DFT results

Within DFT (PBEsol), a (010) film of Fe2Co (about 8 Å thick ({110} on the underlying cubic axes)) is found to have a lattice constant a of 2.788 Å, a lattice constant b of 11.89 Å, a mean distance to the nearest neighbour of 2.389 Å and a height between the outermost atoms of 5.981 Å. Hf replacing Ti (HfTi) (site 2 of 2) in trigonal LiTi3S6 (space group P-3m1) (substitution level 1/9) was studied in PBE+D3(BJ), where its lattice constant a equals 3.392 Å, its lattice constant c equals 17.21 Å, its mean distance from the doped site to its 6 nearest neighbours equals 2.496 Å and its change in volume per atom equals 2.096 %.